DFT results

## TlZnMoO4(OH) (P21)
r²SCAN+rVV10 results
net magnetic moment μ: 0.00 μB/atom

## Pt3NaO4 (Pm-3n)
r²SCAN with the coupling to phonons results
r2SCAN Sommerfeld coefficient: 2.53 mJ/(mol K²)

## NiCa2B2N2 (P-4m2)
DFT (PBE) results
density ρ: 3.40 g/cc
energy relative to the most stable decomposition products: 171 meV per atom
cohesion energy: 5.25 eV per atom
DOS at EF: 0.12 per eV per atom

## Li2SiAs2 (I-42d)
hybrid DFT (HSE06) results
calculated E_gap: 1.91 eV

## YCaTlSe3 (Imm2)
r²SCAN+rVV10, averaged at 300 K results
⟨mh*⟩: 0.34 m_0

## AuSiP (R3m)
hybrid DFT (HSE06) results
static relative permittivity: 11.5

## PdTaTi2 (P4/mmm)
DFT (r2SCAN) results
net magnetic moment μ: 0.00 μB/atom

## rock-salt AgBr (Fm-3m)
r²SCAN+rVV10 results
net magnetic moment μ: 0.00 μB/atom